First-principles data

NbCoSi (001) surface (Pnma, No. 62), Nb-terminated, with Si beneath / r²SCAN / γ$_{surf}$ 3.3 J/m2
Cu$_2$GaAlTe$_4$ (I-4, No. 82), $\mathrm{F_{Te}}$ defect, in the growth that favours it most / r²SCAN+rVV10 with HSE06 band edges / formation energy with the Fermi level at midgap 2.62 eV
ZnAlPSe (R3m, No. 160), $\mathrm{Mg_{Al}}$ defect / r²SCAN with HSE06 band edges (remark: further charges may be stable) / acceptor ionization energy (−/0) 0.33 eV / (−/0) thermodynamic transition level below the conduction band edge 2.59 eV
ZnSc2O4 (Fd-3m), Al on Zn's site / r²SCAN with HSE06 band edges / (0/+) thermodynamic transition level above the valence band edge 4.85 eV / donor ionization energy (0/+) 0.03 eV
BaSrSeS (10-11) surface (R3m, No. 160), terminated by half a layer of Se, with Ba beneath, from the bulk band edges / HSE06 / electron affinity (EA) 2.4 eV
SnGeS$_3$ (110) surface (P2$_1$/c, No. 14), Sn-terminated, with S beneath, from the bulk band edges / HSE06 / ionisation energy 5.2 eV
NbS$_2$ (10-110) surface (R-3m, No. 166), terminated by half a layer of S, with Nb beneath / r²SCAN+rVV10 / out-of-plane displacement of outer sulfur atoms (positive away from the slab centre) -0.10 Å
4H-SiC, $\mathrm{Sc_{Si}}$ defect / HSE06 (remark: shallow levels aren't counted) / highest stable charge state q$_{max}$ 0 e / minimum stable charge -1 e
Bi$_6$WO$_{12}$ (R-3, No. 148), substitutional vanadium on the W site / DD-RSH-CAM / (2−/−) thermodynamic transition level above the valence band edge 1.31 eV / (2−/−) thermodynamic transition level below the conduction band edge 2.53 eV
HfO$_2$, interstitial Si ($\mathrm{Si_{i}}$) diffusion, monoclinic, q = +4 / r²SCAN (remark: this method missed its lab check) / activation energy for migration in the (1 0 0) plane 2.44 eV
η-MgZn$_2$ (10-10) surface (P6$_3$/mmc, No. 194), terminated by half a layer of Zn, with 2 Zn and Mg$_2$Zn beneath / r²SCAN / electron work function 4.2 eV
AgTeO$_2$(NO$_3$) (Pbcn, No. 60), (120) surface plane, terminated by half a layer of Ag$_2$O$_4$, with O, O, Te, O, N, N, O, Te, O, O, Ag$_2$O$_4$ and O beneath, from the bulk band edges / r²SCAN / ionisation energy 6.1 eV
WMoSe4 (P-6m2), Se on W's site, in the growth that favours it most / r²SCAN+rVV10 with HSE06 band edges (remark: further charges may be stable) / formation energy with the Fermi level at midgap 3.00 eV
Ag$_2$InBSe$_4$ (101) surface (I-4, No. 82), Se-terminated, with B, Se and In beneath, from the bulk band edges / r²SCAN / ionisation energy 5.7 eV
Li$_3$P$_7$ (P2$_1$2$_1$2$_1$, No. 19), $\mathrm{V_{P}}$ defect, site 4a at 0.03 0.94 0.57 / r²SCAN with HSE06 band edges (remark: further charges may be stable) / number of singly occupied orbitals in the +1 charge state 0.00 / number of singly occupied orbitals in the -1 charge state 0.00 / number of singly occupied orbitals in the -2 charge state 1 / number of singly occupied orbitals in the -3 charge state 0.00
Ba$_2$YAg$_5$S$_6$ (010) surface (C2/m, No. 12), Ba$_2$YAg$_5$S$_6$-terminated, with Ba$_2$YAg$_5$S$_6$ beneath, from the bulk band edges / r²SCAN / electron affinity (EA) 3.0 eV